DFT results

Crystal & Case & Method & Remark & Result \\
\hline
polar Pca2₁ phase of HfO2 with 9.38 cat.% Mg and compensating vacancies on 4.69% of O sites & fully relaxed (zero stress), one Hf29Mg3O61 SQS realization, single ferroelectric domain, Voigt axes 1 ∥ long lattice vector and 3 ∥ P counted from fluorite & LDA & not checked against measurements & elastic modulus C44 61 GPa; elastic modulus C55 46 GPa; elastic modulus C66 94 GPa \\
clean ruthenium (0001) surface & reaction [C2H3O2]* + HfCl4 → Cl* + [C2H3O2]HfCl3* at a full inhibitor layer of acetic acid (bound by AcOH → C2H3O2* + ½ H2; 7.6 per nm²), 1.57 nm² surface unit cell & r2SCAN+rVV10 & not checked against measurements; a chelated product may be lower; a product has no bond to the surface, and might desorb & reaction energy to the adsorbed products, relative to the separated reactants -0.67 eV \\
free-standing (001) slab of polar orthorhombic (Pca21) ZrO2 with 6 cation layers & polar c axis, 1×2 supercell, 1 OH⁻ adsorbed on the positive surface and as many H⁺ on the negative surface per 53 Å² cell & r2SCAN+rVV10 & not checked against measurements & mean nearest-neighbor cation–anion distance in cation layer 1 from the polarization's positive face 2.088 Å; mean nearest-neighbor cation–anion distance in cation layer 2 from the polarization's positive face 2.143 Å; mean nearest-neighbor cation–anion distance in cation layer 3 from the polarization's positive face 2.137 Å; mean nearest-neighbor cation–anion distance in cation layer 4 from the polarization's positive face 2.155 Å; mean nearest-neighbor cation–anion distance in cation layer 5 from the polarization's positive face 2.155 Å; mean nearest-neighbor cation–anion distance in cation layer 6 from the polarization's positive face 2.073 Å \\
silicon (100) surface, 2×1 dimer reconstruction, with one hydrogen atom on each dimer atom & dimethylbis(methylcyclopentadienyl)hafnium adsorbed, 1.18 nm² periodic slab, gas held at 10 Pa & transition-state theory on optB88-vdW//r2SCAN+rVV10 & not checked against measurements; crowded by its periodic images & log10 of the equilibrium fractional coverage of the molecular (non-dissociated) precursor state at 250 °C, ignoring its reactions -6.6 \\